Relaxed structures from a DFT study of BH2OC(CF3)(CHC(CF3)(O)) adsorbed on Rh(100)

They can include metastable forms and reference structures, such as a clean host or a free molecule. Learned potentials proposed many of the starting structures, and made any amorphous part.

A slab (BC5F6H3O2Rh125), relaxed in rev-vdW-DF2 with the first 75 atoms held:
142
Lattice="13.4753 0 0 0 13.4753 0 0 0 25" pbc="T T F"
Rh 0 0 6
Rh 2.695 0 6
Rh 5.39 0 6
Rh 8.085 0 6
Rh 10.78 0 6
Rh 0 2.695 6
Rh 2.695 2.695 6
Rh 5.39 2.695 6
Rh 8.085 2.695 6
Rh 10.78 2.695 6
Rh 0 5.39 6
Rh 2.695 5.39 6
Rh 5.39 5.39 6
Rh 8.085 5.39 6
Rh 10.78 5.39 6
Rh 0 8.085 6
Rh 2.695 8.085 6
Rh 5.39 8.085 6
Rh 8.085 8.085 6
Rh 10.78 8.085 6
Rh 0 10.78 6
Rh 2.695 10.78 6
Rh 5.39 10.78 6
Rh 8.085 10.78 6
Rh 10.78 10.78 6
Rh 1.348 1.348 7.906
Rh 4.043 1.348 7.906
Rh 6.738 1.348 7.906
Rh 9.433 1.348 7.906
Rh 12.128 1.348 7.906
Rh 1.348 4.043 7.906
Rh 4.043 4.043 7.906
Rh 6.738 4.043 7.906
Rh 9.433 4.043 7.906
Rh 12.128 4.043 7.906
Rh 1.348 6.738 7.906
Rh 4.043 6.738 7.906
Rh 6.738 6.738 7.906
Rh 9.433 6.738 7.906
Rh 12.128 6.738 7.906
Rh 1.348 9.433 7.906
Rh 4.043 9.433 7.906
Rh 6.738 9.433 7.906
Rh 9.433 9.433 7.906
Rh 12.128 9.433 7.906
Rh 1.348 12.128 7.906
Rh 4.043 12.128 7.906
Rh 6.738 12.128 7.906
Rh 9.433 12.128 7.906
Rh 12.128 12.128 7.906
Rh 0 0 9.811
Rh 2.695 0 9.811
Rh 5.39 0 9.811
Rh 8.085 0 9.811
Rh 10.78 0 9.811
Rh 0 2.695 9.811
Rh 2.695 2.695 9.811
Rh 5.39 2.695 9.811
Rh 8.085 2.695 9.811
Rh 10.78 2.695 9.811
Rh 0 5.39 9.811
Rh 2.695 5.39 9.811
Rh 5.39 5.39 9.811
Rh 8.085 5.39 9.811
Rh 10.78 5.39 9.811
Rh 0 8.085 9.811
Rh 2.695 8.085 9.811
Rh 5.39 8.085 9.811
Rh 8.085 8.085 9.811
Rh 10.78 8.085 9.811
Rh 0 10.78 9.811
Rh 2.695 10.78 9.811
Rh 5.39 10.78 9.811
Rh 8.085 10.78 9.811
Rh 10.78 10.78 9.811
Rh 1.331 1.331 11.743
Rh 6.734 1.349 11.726
Rh 9.438 1.338 11.739
Rh 12.129 1.347 11.743
Rh 4.04 1.35 11.724
Rh 1.352 4.038 11.72
Rh 4.044 4.042 11.729
Rh 6.736 4.044 11.727
Rh 9.428 4.044 11.72
Rh 12.125 4.043 11.724
Rh 1.347 6.734 11.724
Rh 4.045 6.735 11.727
Rh 6.746 6.74 11.734
Rh 12.132 6.735 11.726
Rh 9.445 6.752 11.741
Rh 1.351 9.44 11.73
Rh 4.041 9.433 11.727
Rh 6.739 9.43 11.728
Rh 9.429 9.444 11.739
Rh 12.121 9.426 11.735
Rh 1.344 12.132 11.738
Rh 4.042 12.124 11.724
Rh 6.734 12.127 11.722
Rh 12.133 12.13 11.732
Rh 9.441 12.139 11.75
Rh 0.006 2.711 13.547
Rh 10.773 2.725 13.546
Rh 10.777 5.383 13.549
Rh 2.7 8.08 13.547
Rh 5.379 0 13.555
Rh 8.045 0.002 13.551
Rh 2.696 2.695 13.555
Rh 5.389 2.694 13.555
Rh 8.083 2.699 13.554
Rh 0.006 5.372 13.553
Rh 2.694 5.39 13.553
Rh 5.391 5.392 13.555
Rh 8.088 5.388 13.553
Rh 0.008 8.052 13.572
Rh 5.386 8.087 13.556
Rh 8.085 8.088 13.557
Rh 0.001 10.753 13.622
Rh 2.703 10.776 13.56
Rh 5.388 10.779 13.557
Rh 8.059 10.778 13.556
Rh 10.789 10.79 13.601
Rh 0.079 13.461 13.617
Rh 2.713 13.474 13.552
Rh 10.679 0.014 13.666
Rh 10.781 8.084 13.67
O 12.106 0.056 15.221
H 10.645 8.357 15.285
B 12.102 8.097 15.405
C 12.868 10.522 15.621
C 11.501 11.14 15.576
C 11.248 12.583 15.6
O 12.815 9.161 15.971
H 12.204 7.081 16.054
H 10.771 10.591 16.19
F 0.657 12.405 16.492
F 9.954 0.878 16.587
F 1.589 10.435 16.574
C 0.403 11.087 16.646
F 9.14 12.325 16.708
C 10.284 13.053 16.703
F 13.404 10.922 17.907
F 10.873 12.889 17.915

A slab (BC5F6H3O2Rh125), relaxed in rev-vdW-DF2 with the first 75 atoms held:
142
Lattice="13.4753 0 0 0 13.4753 0 0 0 25" pbc="T T F"
Rh 0 0 6
Rh 2.695 0 6
Rh 5.39 0 6
Rh 8.085 0 6
Rh 10.78 0 6
Rh 0 2.695 6
Rh 2.695 2.695 6
Rh 5.39 2.695 6
Rh 8.085 2.695 6
Rh 10.78 2.695 6
Rh 0 5.39 6
Rh 2.695 5.39 6
Rh 5.39 5.39 6
Rh 8.085 5.39 6
Rh 10.78 5.39 6
Rh 0 8.085 6
Rh 2.695 8.085 6
Rh 5.39 8.085 6
Rh 8.085 8.085 6
Rh 10.78 8.085 6
Rh 0 10.78 6
Rh 2.695 10.78 6
Rh 5.39 10.78 6
Rh 8.085 10.78 6
Rh 10.78 10.78 6
Rh 1.348 1.348 7.906
Rh 4.043 1.348 7.906
Rh 6.738 1.348 7.906
Rh 9.433 1.348 7.906
Rh 12.128 1.348 7.906
Rh 1.348 4.043 7.906
Rh 4.043 4.043 7.906
Rh 6.738 4.043 7.906
Rh 9.433 4.043 7.906
Rh 12.128 4.043 7.906
Rh 1.348 6.738 7.906
Rh 4.043 6.738 7.906
Rh 6.738 6.738 7.906
Rh 9.433 6.738 7.906
Rh 12.128 6.738 7.906
Rh 1.348 9.433 7.906
Rh 4.043 9.433 7.906
Rh 6.738 9.433 7.906
Rh 9.433 9.433 7.906
Rh 12.128 9.433 7.906
Rh 1.348 12.128 7.906
Rh 4.043 12.128 7.906
Rh 6.738 12.128 7.906
Rh 9.433 12.128 7.906
Rh 12.128 12.128 7.906
Rh 0 0 9.811
Rh 2.695 0 9.811
Rh 5.39 0 9.811
Rh 8.085 0 9.811
Rh 10.78 0 9.811
Rh 0 2.695 9.811
Rh 2.695 2.695 9.811
Rh 5.39 2.695 9.811
Rh 8.085 2.695 9.811
Rh 10.78 2.695 9.811
Rh 0 5.39 9.811
Rh 2.695 5.39 9.811
Rh 5.39 5.39 9.811
Rh 8.085 5.39 9.811
Rh 10.78 5.39 9.811
Rh 0 8.085 9.811
Rh 2.695 8.085 9.811
Rh 5.39 8.085 9.811
Rh 8.085 8.085 9.811
Rh 10.78 8.085 9.811
Rh 0 10.78 9.811
Rh 2.695 10.78 9.811
Rh 5.39 10.78 9.811
Rh 8.085 10.78 9.811
Rh 10.78 10.78 9.811
Rh 1.338 1.335 11.702
Rh 4.041 1.336 11.716
Rh 6.733 1.33 11.729
Rh 12.126 1.346 11.725
Rh 9.432 1.356 11.723
Rh 1.343 4.041 11.726
Rh 4.043 4.034 11.718
Rh 6.727 4.03 11.749
Rh 9.425 4.04 11.736
Rh 12.121 4.045 11.729
Rh 1.338 6.741 11.721
Rh 4.045 6.725 11.745
Rh 6.738 6.739 11.729
Rh 9.43 6.737 11.732
Rh 12.126 6.737 11.734
Rh 1.352 9.439 11.725
Rh 4.04 9.426 11.745
Rh 9.429 9.427 11.728
Rh 12.128 9.43 11.725
Rh 4.041 12.118 11.737
Rh 6.752 12.119 11.71
Rh 9.448 12.124 11.719
Rh 12.139 12.131 11.729
Rh 6.716 9.446 11.755
Rh 1.371 12.151 11.756
Rh 2.633 2.685 13.53
Rh 13.451 2.683 13.544
Rh 13.469 10.784 13.549
Rh 5.487 13.469 13.542
Rh 8.126 13.472 13.54
Rh 0.016 0.008 13.561
Rh 10.792 0.002 13.556
Rh 8.085 2.682 13.561
Rh 10.776 2.693 13.557
Rh 0 5.392 13.577
Rh 2.707 5.371 13.639
Rh 5.379 5.352 13.643
Rh 8.082 5.392 13.579
Rh 10.777 5.389 13.556
Rh 0 8.097 13.553
Rh 2.689 8.074 13.553
Rh 5.384 8.076 13.564
Rh 8.084 8.09 13.555
Rh 10.778 8.083 13.555
Rh 2.666 10.761 13.557
Rh 5.388 10.766 13.622
Rh 8.098 10.784 13.551
Rh 10.785 10.781 13.553
Rh 2.719 0.02 13.746
Rh 5.355 2.61 13.681
B 4.019 4.059 14.719
H 6.752 5.329 14.741
H 1.34 5.363 14.74
O 4.931 12.493 15.28
C 3.518 1.022 15.586
C 4.582 2.105 15.588
C 3.737 13.054 15.577
O 3.938 3.381 15.926
H 2.641 1.332 16.169
F 2.887 10.919 16.273
F 6.472 0.874 16.48
C 2.96 12.239 16.617
C 5.673 1.945 16.67
F 6.467 3.038 16.726
F 1.696 12.684 16.791
F 3.586 12.294 17.812
F 5.093 1.802 17.89

A slab (BC5F6H3O2Rh125), relaxed in rev-vdW-DF2 with the first 75 atoms held:
142
Lattice="13.4753 0 0 0 13.4753 0 0 0 25" pbc="T T F"
Rh 0 0 6
Rh 2.695 0 6
Rh 5.39 0 6
Rh 8.085 0 6
Rh 10.78 0 6
Rh 0 2.695 6
Rh 2.695 2.695 6
Rh 5.39 2.695 6
Rh 8.085 2.695 6
Rh 10.78 2.695 6
Rh 0 5.39 6
Rh 2.695 5.39 6
Rh 5.39 5.39 6
Rh 8.085 5.39 6
Rh 10.78 5.39 6
Rh 0 8.085 6
Rh 2.695 8.085 6
Rh 5.39 8.085 6
Rh 8.085 8.085 6
Rh 10.78 8.085 6
Rh 0 10.78 6
Rh 2.695 10.78 6
Rh 5.39 10.78 6
Rh 8.085 10.78 6
Rh 10.78 10.78 6
Rh 1.348 1.348 7.906
Rh 4.043 1.348 7.906
Rh 6.738 1.348 7.906
Rh 9.433 1.348 7.906
Rh 12.128 1.348 7.906
Rh 1.348 4.043 7.906
Rh 4.043 4.043 7.906
Rh 6.738 4.043 7.906
Rh 9.433 4.043 7.906
Rh 12.128 4.043 7.906
Rh 1.348 6.738 7.906
Rh 4.043 6.738 7.906
Rh 6.738 6.738 7.906
Rh 9.433 6.738 7.906
Rh 12.128 6.738 7.906
Rh 1.348 9.433 7.906
Rh 4.043 9.433 7.906
Rh 6.738 9.433 7.906
Rh 9.433 9.433 7.906
Rh 12.128 9.433 7.906
Rh 1.348 12.128 7.906
Rh 4.043 12.128 7.906
Rh 6.738 12.128 7.906
Rh 9.433 12.128 7.906
Rh 12.128 12.128 7.906
Rh 0 0 9.811
Rh 2.695 0 9.811
Rh 5.39 0 9.811
Rh 8.085 0 9.811
Rh 10.78 0 9.811
Rh 0 2.695 9.811
Rh 2.695 2.695 9.811
Rh 5.39 2.695 9.811
Rh 8.085 2.695 9.811
Rh 10.78 2.695 9.811
Rh 0 5.39 9.811
Rh 2.695 5.39 9.811
Rh 5.39 5.39 9.811
Rh 8.085 5.39 9.811
Rh 10.78 5.39 9.811
Rh 0 8.085 9.811
Rh 2.695 8.085 9.811
Rh 5.39 8.085 9.811
Rh 8.085 8.085 9.811
Rh 10.78 8.085 9.811
Rh 0 10.78 9.811
Rh 2.695 10.78 9.811
Rh 5.39 10.78 9.811
Rh 8.085 10.78 9.811
Rh 10.78 10.78 9.811
Rh 1.335 1.337 11.739
Rh 6.744 1.348 11.726
Rh 9.456 1.328 11.749
Rh 12.124 1.337 11.743
Rh 4.043 1.353 11.721
Rh 1.352 4.042 11.723
Rh 4.047 4.046 11.728
Rh 9.435 4.032 11.73
Rh 12.129 4.036 11.724
Rh 6.743 4.052 11.732
Rh 1.35 6.742 11.724
Rh 4.047 6.739 11.727
Rh 9.434 6.724 11.722
Rh 12.128 6.731 11.72
Rh 4.032 9.429 11.724
Rh 6.729 9.44 11.73
Rh 9.414 9.415 11.72
Rh 12.125 9.427 11.727
Rh 1.351 12.132 11.729
Rh 4.045 12.128 11.72
Rh 6.745 12.115 11.732
Rh 9.432 12.136 11.722
Rh 12.129 12.129 11.732
Rh 6.759 6.763 11.758
Rh 1.321 9.46 11.757
Rh 2.719 0.006 13.546
Rh 8.073 0.013 13.54
Rh 0.007 2.718 13.547
Rh 10.797 8.047 13.533
Rh 0.004 8.074 13.549
Rh 5.391 0.004 13.554
Rh 0.037 0.055 13.595
Rh 2.701 2.699 13.554
Rh 5.396 2.693 13.552
Rh 8.091 2.694 13.556
Rh 10.781 2.699 13.564
Rh 0.001 5.395 13.553
Rh 2.695 5.394 13.554
Rh 5.389 5.392 13.555
Rh 8.093 5.386 13.557
Rh 10.785 5.373 13.554
Rh 2.688 8.088 13.558
Rh 5.369 8.088 13.556
Rh 10.759 10.706 13.552
Rh 2.698 10.784 13.554
Rh 5.355 10.786 13.554
Rh 8.014 10.827 13.625
Rh 13.454 10.764 13.626
Rh 8.082 8.071 13.68
Rh 10.768 13.435 13.736
O 13.047 12.301 15.231
H 8.664 8.221 15.268
B 8.03 9.445 15.409
C 10.293 10.756 15.535
C 10.577 12.219 15.591
C 11.863 12.87 15.566
O 8.885 10.56 15.731
H 7.066 9.394 16.129
H 9.786 12.783 16.103
F 13.119 1.285 16.385
F 10.75 8.579 16.46
F 12.358 10.051 16.545
C 12.052 0.492 16.628
C 11.023 9.907 16.59
F 10.962 1.289 16.744
F 10.614 10.267 17.832
F 12.257 13.384 17.836

A slab (BC5F6H3O2Rh125), relaxed in rev-vdW-DF2 with the first 75 atoms held:
142
Lattice="13.4753 0 0 0 13.4753 0 0 0 25" pbc="T T F"
Rh 0 0 6
Rh 2.695 0 6
Rh 5.39 0 6
Rh 8.085 0 6
Rh 10.78 0 6
Rh 0 2.695 6
Rh 2.695 2.695 6
Rh 5.39 2.695 6
Rh 8.085 2.695 6
Rh 10.78 2.695 6
Rh 0 5.39 6
Rh 2.695 5.39 6
Rh 5.39 5.39 6
Rh 8.085 5.39 6
Rh 10.78 5.39 6
Rh 0 8.085 6
Rh 2.695 8.085 6
Rh 5.39 8.085 6
Rh 8.085 8.085 6
Rh 10.78 8.085 6
Rh 0 10.78 6
Rh 2.695 10.78 6
Rh 5.39 10.78 6
Rh 8.085 10.78 6
Rh 10.78 10.78 6
Rh 1.348 1.348 7.906
Rh 4.043 1.348 7.906
Rh 6.738 1.348 7.906
Rh 9.433 1.348 7.906
Rh 12.128 1.348 7.906
Rh 1.348 4.043 7.906
Rh 4.043 4.043 7.906
Rh 6.738 4.043 7.906
Rh 9.433 4.043 7.906
Rh 12.128 4.043 7.906
Rh 1.348 6.738 7.906
Rh 4.043 6.738 7.906
Rh 6.738 6.738 7.906
Rh 9.433 6.738 7.906
Rh 12.128 6.738 7.906
Rh 1.348 9.433 7.906
Rh 4.043 9.433 7.906
Rh 6.738 9.433 7.906
Rh 9.433 9.433 7.906
Rh 12.128 9.433 7.906
Rh 1.348 12.128 7.906
Rh 4.043 12.128 7.906
Rh 6.738 12.128 7.906
Rh 9.433 12.128 7.906
Rh 12.128 12.128 7.906
Rh 0 0 9.811
Rh 2.695 0 9.811
Rh 5.39 0 9.811
Rh 8.085 0 9.811
Rh 10.78 0 9.811
Rh 0 2.695 9.811
Rh 2.695 2.695 9.811
Rh 5.39 2.695 9.811
Rh 8.085 2.695 9.811
Rh 10.78 2.695 9.811
Rh 0 5.39 9.811
Rh 2.695 5.39 9.811
Rh 5.39 5.39 9.811
Rh 8.085 5.39 9.811
Rh 10.78 5.39 9.811
Rh 0 8.085 9.811
Rh 2.695 8.085 9.811
Rh 5.39 8.085 9.811
Rh 8.085 8.085 9.811
Rh 10.78 8.085 9.811
Rh 0 10.78 9.811
Rh 2.695 10.78 9.811
Rh 5.39 10.78 9.811
Rh 8.085 10.78 9.811
Rh 10.78 10.78 9.811
Rh 4.038 1.346 11.724
Rh 12.132 1.338 11.745
Rh 1.335 1.357 11.739
Rh 6.725 1.355 11.718
Rh 1.328 4.029 11.747
Rh 4.035 4.046 11.727
Rh 6.731 4.045 11.724
Rh 9.434 4.036 11.732
Rh 12.125 4.038 11.745
Rh 1.351 6.735 11.723
Rh 4.044 6.739 11.727
Rh 6.738 6.749 11.732
Rh 9.424 6.739 11.722
Rh 12.129 6.733 11.72
Rh 1.351 9.429 11.722
Rh 4.049 9.433 11.73
Rh 9.426 9.438 11.73
Rh 12.127 9.428 11.718
Rh 1.351 12.131 11.72
Rh 4.047 12.125 11.728
Rh 6.739 12.133 11.726
Rh 9.442 12.133 11.73
Rh 12.122 12.123 11.731
Rh 9.462 1.358 11.756
Rh 6.754 9.451 11.755
Rh 8.045 2.702 13.546
Rh 0.004 5.412 13.548
Rh 10.766 5.416 13.546
Rh 10.784 8.071 13.546
Rh 10.792 10.736 13.53
Rh 0.017 10.761 13.543
Rh 0.035 13.45 13.535
Rh 8.075 13.455 13.539
Rh 5.381 0.008 13.557
Rh 0.058 2.684 13.643
Rh 2.703 2.691 13.557
Rh 5.378 2.699 13.552
Rh 2.696 5.392 13.555
Rh 5.388 5.392 13.554
Rh 8.078 5.39 13.553
Rh 2.694 8.086 13.554
Rh 5.389 8.085 13.557
Rh 8.092 8.09 13.561
Rh 13.473 8.086 13.552
Rh 2.694 10.782 13.554
Rh 5.385 10.781 13.552
Rh 2.705 13.471 13.556
Rh 10.683 2.687 13.66
Rh 8.097 10.82 13.694
Rh 10.826 13.375 13.75
O 12.061 2.896 15.287
H 8.266 10.979 15.344
B 8.108 12.406 15.45
C 11.05 2.075 15.63
C 11.358 0.637 15.668
C 10.519 12.947 15.825
H 12.424 0.464 15.877
H 7.049 12.56 16.018
O 9.183 13.009 16.16
F 10.591 10.606 16.402
F 12.505 11.668 16.357
F 8.829 2.282 16.54
C 11.18 11.809 16.62
C 10.111 2.68 16.691
F 10.132 4.028 16.659
F 10.515 2.291 17.927
F 11.065 12.067 17.942
